First-principles data

crystal; space group; method; colour parameter L*; a* (CIELAB colour); CIELAB b*; metric chroma C*_ab
Mg6Rh; No. 63; r²SCAN; 86; 1; -2; 2